Calculated properties

1. Mo5Si3 film grown by thermal ALD from sequential Mo(CO)6 and SiH2Cl2 exposures, in that order, on Si-terminated Mo5Si3(110), doses: 10 Pa for 2 s then 100 Pa for 10 s, with 5 s purges: a mean-field microkinetic model on optB88-vdW//rev-vdW-DF2 (worse than guessing on published processes) (remark: this model missed its lab check; growth from the precursor alone may be false; the model has no sink for the precursor's carbon, so any that stays limits growth; some by-products' volatility is assumed; unlimited, CVD-like growth from an endless supply of gas, off the film's composition, with solid C favoured) net GPC (Mo, 300 °C) 0.44 atoms/nm², net GPC (Si, 300 °C) 0.89 atoms/nm²
2. beta-Si3N4 (P63/m), Al on Si's site next to C on Si's site, net spin 0 μB at charge -1 and 1 μB at charge -2: hybrid DFT (HSE06) (remark: the pair isn't bound at some charges) (-/2-) level relative to the valence band maximum 4.57 eV, (-/2-) level's depth below the conduction band minimum 1.20 eV
3. fluorinated (-111)-oriented surface of monoclinic-phase HfO2 with fluorine at 18.3 atoms per square nanometre, one impact of a neutral 75 eV Ar atom, normal incidence, aimed 0.1 Å from the highest atom (F), path passing 0.08 Å from F 1.8 Å above the top and 0.69 Å from Hf at the top, slab at 0 K: PBEsol molecular dynamics (remark: not checked against measurements; one trajectory, not a mean) number of the slab's bonds left broken between the atoms that remain, after relaxing 18, number of new bonds in the slab between the atoms that remain, after relaxing 11
4. clean (01-12)-oriented α-Fe2O3 slab, reaction Fe* + SiF4(g) → [1 Si in Fe's place, with 1 F adsorbed]* + FeF3(g) at a top Fe atom (originally bonded to 5 O), surface area of 1.35 nm² per cell: r²SCAN+rVV10 (remark: not checked against measurements; a state may be metastable) reaction energy ΔE of the surface conversion 2.43 eV
5. HNMe2 adsorbed on hydroxylated monoclinic ZrO2(001), with 7.5 bridging OH per nm², undissociated, 0.93 molecules/nm²: r²SCAN+rVV10 sum of the net atomic Bader charges over the adsorbate 0.07 e, shift in the local vacuum level above the surface upon adsorption -0.65 eV
6. a-In-Ga-O (cation ratio In:Ga = 1:1), In atom (bonded to 5 O and 1 H; to 5 O without the defect; 1.94 Å from the defect) at an O vacancy holding two H (charge 0; as two H on metals; the missing O was bonded to 2 In and 2 Ga; nearest metals Ga at 2.2 Å, Ga at 2.2 Å, In at 2.3 Å, In at 2.8 Å and In at 3.4 Å): HSE06 on r²SCAN geometries (remark: such values missed their lab check, which had only other elements; a learned potential made the glass; the sign means little, as η is near 1) C_Q(¹¹⁵In) -132 MHz
7. interfacial N dangling bond backed by three Ga, with F added, in SiO2 on the polar faces of Al0.25Ga0.75N, interface 2 (SiO2 on N-polar Al0.25Ga0.75N(000-1)), 1.1 Å into the Al0.25Ga0.75N: hybrid DFT (HSE06) (remark: one site in one model) net spin polarization N↑ − N↓ in charge state 0 0.00 μ_B, nearest-neighbor distance of the F atom, to N, charge state 0 1.449 angstrom, IAO partial charge on F (charge state 0) -0.19 e
8. an extra Hf atom in amorphous Cu50Zr50, relaxed from the largest voids, mean over sites: RPBE on r²SCAN geometries (remark: not checked against measurements; a learned potential made the glass; other atoms move most in some hops) E_sol at the saddle point of the easiest hop, referenced to bulk Hf 1.70 eV
9. reaction Al(N(CH3)2)2I* → Al(N(CH3)2)2* + I* on Al/Cu-terminated θ-CuAl2(101): harmonic transition-state theory on optB88-vdW//rev-vdW-DF2 (remark: the same calculation in rev-vdW-DF2 missed its lab check on barriers) log10 of the rate constant of the forward reaction in s⁻¹ at 200 °C 7.1, log10 of the rate constant of the forward reaction in s⁻¹ at 300 °C 8.1, log10 of the rate constant of the forward reaction in s⁻¹ at 400 °C 8.9, lg(k_rev/s⁻¹) at 300 °C, site-normalised, unit coverages 10.3, log₁₀ of the surface reaction probability per collision from the gas phase at 300 °C 0.0
10. splitting of surface-bound CH3OH into surface-bound CH2OH and one hydrogen adatom on rhodium (111) precovered with methylcyclopentadienyl at an areal density of 1.9 nm⁻², in-plane cell area 1.57 nm²: RPBE//rev-vdW-DF2 Ea from the adsorbed reactant 0.89 eV, transition-state energy relative to the separately adsorbed products 0.57 eV
11. a-Ga-Zn-O (cation ratio Ga:Zn = 5:1), O atom (bonded to 3 Ga; 2.30 Å from the defect) at an O vacancy (charge 0; the missing O was bonded to 3 Ga; nearest metals Ga at 1.5 Å, Ga at 1.6 Å, Ga at 2.3 Å, Ga at 3.4 Å and Ga at 3.4 Å): HSE06 on r²SCAN geometries (remark: such values missed their lab check; a learned potential made the glass) ¹⁷O NMR quadrupolar coupling parameter C_Q 4.99 MHz
12. CHOH* on CH2CHCH2-precovered Ir(111), 2.9 CH2CHCH2 nm⁻², in-plane cell area 1.03 nm²: optB88-vdW//rev-vdW-DF2 (remark: the same calculation in rev-vdW-DF2 missed its lab check on clean surfaces) ΔE_form with CH4, H2O and H2 gases as the energy reference 1.23 eV, change in adsorption energy relative to the clean surface (positive = weaker binding) 0.31 eV
13. SiH3SiH2 on Ru/Si-terminated CsCl-type RuSi(110) precovered with 12.3 O atoms per square nanometre, in-plane cell area 0.97 nm²: r²SCAN+rVV10//rev-vdW-DF2 (remark: the same calculation in rev-vdW-DF2 missed its lab check on clean surfaces; the surface itself rearranges; the layer rearranges into a lower form than its reference; the search may have missed a lower arrangement of the layer; may include a further rebuilding of the surface) E_form using SiH4 gas and H2 gas as references -0.36 eV
14. In-Ga-Zn oxide (amorphous, 3:2:1 metal atomic ratio), Zn atom (bonded to 4 O; 3.03 Å from the defect) at an O vacancy holding one H (charge -1; as H on metal; the missing O was bonded to 2 In, 1 Ga and 1 Zn; nearest metals Ga at 1.6 Å, In at 2.1 Å, In at 2.2 Å, Zn at 2.9 Å and Zn at 3.0 Å): DFT (r2SCAN) (remark: not checked against measurements; a learned potential made the glass; it may ionize in a larger cell; metals trap two of the electrons, and in HSE06 such forms are almost never as stable as charge +1; without the cell's charged background, about 0.2 eV higher per unit of positive charge; with the core hole its sign may differ) Zn 1s BE shift (initial state only) vs. mean Zn BE of the defect-free film -0.20 eV, initial-state chemical shift of the Zn 1s XPS binding energy from the same atom's defect-free value -0.06 eV
15. gaseous BCl2(OEt), name: dichloro(ethoxy)borane: binary-encounter-Bethe (BEB) theory on G0W0 levels//ωB97X-D3(BJ) (remark: not checked against measurements) total electron ionization cross section at 100 eV 15.0 Å², total electron ionization cross section at 200 eV 11.9 Å², total electron ionization cross section at 500 eV 6.99 Å², total electron ionization cross section at 1000 eV 4.24 Å²
16. silicon-assisted abstraction MoF6* + Si* → MoF5* + SiF* on Mo(321) precovered with 5.4 Si per nm², in-plane cell area 1.11 nm²: harmonic transition-state theory on rev-vdW-DF2 (remark: this method missed its lab check on clean surfaces' barriers; the barrier may be too low, as DFT didn't follow the whole path; DFT didn't follow the whole path; may be too fast, as any rise to the separated fragments isn't counted) lg(kf/s⁻¹) at 200 °C, site-normalised, unit coverages 7.3, lg(kf/s⁻¹) at 300 °C, site-normalised, unit coverages 8.2, lg(kf/s⁻¹) at 400 °C, site-normalised, unit coverages 8.9
17. aqueous-solution reaction H2O2 + Si(OH)3(Si(GeH3)3) ⇌ H2O + Si(OH)3(OSi(GeH3)3), read left to right, undissociated solutes at 1 mol L⁻¹ in pure water, no explicit solvent molecules: PBE0-D3(BJ)/SMD//B3LYP-D4 (remark: checked against only a few measurements) G(products) − G(reactants) at 25 °C -489.7 kJ mol⁻¹
18. Mn5/Ti(0001), lowest-energy structure found, unreacted with the surface: RPBE (remark: the same calculation in r2SCAN+rVV10 missed its lab check; a larger cell may hold a lower, longer shape; the slab's magnetism may be an artefact) cluster binding energy per atom vs. separated adatoms on the surface (positive = bound) 0.16 eV, per-atom atomization energy of the supported cluster, to free atoms and the bare surface 2.95 eV
19. bulk MnCl2 (R-3m), etch reaction MnCl2(s) + CNCH3(g) → MnCl2(CNCH3)(g): r²SCAN+rVV10 energy of the overall reaction per atom removed 1.29 eV
20. perovskite CaTiO3 with 3 Nd for Ca and 3 Al for Ti in 8 formula units, one quasi-random cell, stress-free, space group P1, pseudocubic axes a ≤ b ≤ c: r²SCAN+rVV10 (remark: this method missed its lab check; the perovskite cell's tilts and polarity may come from its cation order; the cell is polar, so this may be a frozen ferroelectric's response) soft phonon frequency for polarization along a 120 cm⁻¹, soft-mode frequency along the b axis 110 cm⁻¹, frequency of the soft mode polarized along c 110 cm⁻¹, Δε_soft/ε_ion along a 0.22, b-axis soft-mode contribution normalized to the b-axis ionic dielectric constant 0.10, soft-mode share of the c-axis lattice permittivity 0.05
21. aqueous reaction with reactants H2O2 and Si(OH)2(OSiH3)2 and products H2O and Si(OH)(OOH)(OSiH3)2, undissociated solutes at 1 mol L⁻¹ in pure water, no explicit solvent molecules: DLPNO-CCSD(T)/CBS//B3LYP-D4 plus ωB97M-V/SMD solvation (remark: checked against only a few measurements) G(products) − G(reactants) at 25 °C 24.0 kJ mol⁻¹
22. a 3-atom Pd cluster on bare Si(100), with buckled dimers (p(2×2)), lowest form found, unreacted with the surface: DFT (PBEsol) (remark: the same calculation in r2SCAN+rVV10 missed its lab check; an atom lies within the surface; includes the cost of raising sunken adatoms to the surface; the intact adatom is only metastable; rests on an intact structure that is metastable against reacting with the surface; the flat form isn't level) cluster binding energy per atom vs. separated adatoms on the surface (positive = bound) -0.09 eV, single-atom removal energy, referenced to an isolated adatom on the surface -0.20 eV
23. AlN(10-10) with one OH on each surface Al atom and one H on each surface N atom, surface Al atom (bonded to 3 N and O, and to F of the adsorbate; 1.6 Å below the adsorbate-free surface's top heavy atom) beside intact adsorbed WF6, surface concentration Γ = 1.08 nm⁻²: HSE06 ΔSCF on r²SCAN+rVV10 geometries (remark: its lab check passed, but had no case like this; the surface is metastable, as it has a lower form; partly dissociated, with a bond stretched by over 18%; its calibration, in a metal, may not carry over; at best metastable, as a reacted form is lower; a bond of the surface opens) EB(Al 2p3/2) (adsorbate-free surface E_vac = 0, calibrated to one experimental line) 79.25 eV
24. monoclinic InGaZnO4 (P2/m), Mg-F pair (Mg_{Zn}–F_{i}), ordered cations, spin moment of 2 μB in the +1 charge state and 1 μB in the 0 charge state, with the 0 state in a metastable geometry: DFT (r2SCAN) (remark: the same atoms are lower as another defect; the spin is unsure; one charge would lose its carrier to a band; this method missed its lab check) (+/0) level relative to the valence band maximum -0.17 eV, (+/0) level's depth below the conduction band minimum 1.96 eV
25. tetragonal WSi2 (I4/mmm), vacancy-mediated migration of Pd, replacing silicon, with a silicon-site vacancy as its partner: RPBE on r²SCAN geometries (remark: not checked against measurements; may not be converged with the cell's size) Eb(solute–vacancy), with Eb > 0 for attraction -0.26 eV
26. Cl/Si0.5Ge0.5(100)-(2×1) at a coverage of 1 Cl per dimer atom, one impact of a neutral 25 eV Xe atom, normal incidence, b(Cl) = 0.53 Å and b(Ge) = 1.22 Å, with Cl 2.0 Å above the top and Ge at it, Ts = 0 K, depth counted from the highest atom of the host, positive below: r²SCAN molecular dynamics (remark: one trajectory, not a mean) slab KE at t = 1.3 fs 0.00 eV, slab KE at t = 11.6 fs 0.00 eV, slab KE at t = 22.3 fs 0.01 eV, slab KE at t = 33.4 fs 0.37 eV, slab KE at t = 46.2 fs 4.26 eV, slab KE at t = 67.8 fs 14.37 eV
27. antipolar o-HfO2 (Pbca) with 6.25% Sc cation substitution compensated by 1.56% vacancies on the O sublattice, -2% biaxial strain relative to the polar phase's (111) plane, lowest-energy orientation for this phase, one Hf30Sc2O63 SQS cell: DFT (r2SCAN) (remark: not checked against measurements) relative energy with respect to the ferroelectric Pca2_1 film -21.6 meV per formula unit
28. Hf-N bond breaking by aqueous H3PO4 etchant on surface-oxidized Hf nitride (surface cluster model Hf(OH)3-NHHf(OH)3), 3 additional explicit water molecules, 1 M etchant, pathway in which the metal first binds the incoming group: LC-ωPBE-D3(BJ)/SMD//B3LYP-D4 (remark: this method missed its lab check; the change with temperature is unreliable; another path, with a much lower barrier, may be taken instead; rough, as its top isn't a saddle; the metal has fewer neighbors than in many solids, so may react far more easily than its film; the metal may hold too few waters; ωB97M-V's barriers on metals are below measured ones; forms with a further bridge, which can be much lower, were left out) log10 of the Eyring rate constant per bond (s⁻¹) at 80 °C and 1 M etchant 3.1, log10 of the Eyring rate constant per bond (s⁻¹) at 160 °C and 1 M etchant 5.2
29. amorphous In-Ga oxide (In:Ga = 1:2), O atom (bonded to 1 In and 2 Ga; 3.49 Å from the defect) at an O vacancy holding one H (charge -1; as H on metal; the missing O was bonded to 3 Ga; nearest metals Ga at 1.6 Å, In at 2.2 Å, Ga at 2.3 Å, Ga at 2.9 Å and Ga at 3.4 Å): HSE06 on r²SCAN geometries (remark: such values missed their lab check; a learned potential made the glass; metals trap two of the electrons, and in HSE06 such forms are almost never as stable as charge +1) ¹⁷O NMR quadrupolar coupling parameter C_Q 5.46 MHz
30. Os (P63/mmc), free-standing 3.01 nm thick (11-20) film, 22 atomic layers: PBEsol on rescaled r²SCAN geometries (remark: not checked against measurements) excess energy with respect to bulk at 0 K 0.266 eV/atom, effective surface energy γ_eff at 0 K (excess energy per nominal area) 4.61 J m⁻²
31. clean rutile TiO2(110), ordered monolayer of the phosphonic acid C18H39O3P (R-PO(OH)2 → RPO3H* + H*, R = octadecyl, H* on a surface anion), 3.49 molecules/nm², 2 per cell: optB88-vdW on rev-vdW-DF2 geometries (remark: not checked against measurements; sensitive to the slab's thickness; protons moved, so the layer isn't quite the equation's product) monolayer formation energy per molecule from the uncoated substrate and the vapor (negative values favorable) -4.60 eV
32. Cu substituting for Al at the Σ5 (210)[001] symmetric tilt grain boundary in NiAl with the CsCl structure, one solute per 0.73 nm² of GB, occupying the Al site that is most compressed: DFT (r2SCAN) (remark: not checked against measurements) solute binding energy relative to a substitutional site in bulk NiAl, negative if bound 0.00 eV